Simulation summary

6H-Ba<sub>3</sub>InRu<sub>2</sub>O<sub>9</sub> by r²SCAN → maximum on-site magnetic moment 1.37 Bohr magnetons, J<sub>s</sub> 0.00 T, E(lowest non-FM order) − E(FM) -10 meV per magnetic atom